Computed values

According to DFT (PBE), half-Heusler TiPdSn in F-43m has a density of 7.56 g/cm3, an energy above the convex hull of competing phases of -67 meV atom⁻¹ and a cohesive energy per atom of 4.64 eV/atom.
According to DFT (PBE), Sr3AsCl3 in Pm-3m has a density of 3.22 g/cm3, an energy above the convex hull of competing phases of -45 meV atom⁻¹ and a cohesive energy per atom of 3.80 eV/atom.
At the r²SCAN+rVV10 level, Rb₅CuP₂ in R3̄m shows a density of 3.61 g/cm3 and a cohesive energy per atom of 2.28 eV/atom.
At the DFT (r2SCAN) level, LaAgAu in Imm2 shows a density of 10.15 g/cm3, a cohesive energy per atom of 4.03 eV/atom and a DOS at the Fermi level of 0.754 per eV per atom.
At the r²SCAN+U level, Fe₂WO₆ in Fdd2 shows a density of 6.26 g/cm3 and an energy above the convex hull of competing phases of 155 meV atom⁻¹.
According to r²SCAN+rVV10, Rb₂Te₂ in Pbam has a density of 4.55 g/cm3 and a cohesive energy per atom of 2.68 eV/atom.
At the DFT (r2SCAN) level, epsilon-Bi2O3 in Pccn shows a density of 8.51 g/cm3, an energy above the convex hull of competing phases of -48 meV atom⁻¹ and a cohesive energy per atom of 3.90 eV/atom. As measured, Bi2O3 (P21/c) has a cohesive energy of 3.5977 eV per atom (298 K, standard enthalpy of atomisation). As measured, Bi2O3 (α, P21/c) has a density of 9.39 g/cm³.
At the DFT (PBE) level, Ba2Be2O3Te in R32 shows a density of 4.51 g/cm3, an energy above the convex hull of competing phases of -14 meV atom⁻¹ and a cohesive energy per atom of 5.37 eV/atom.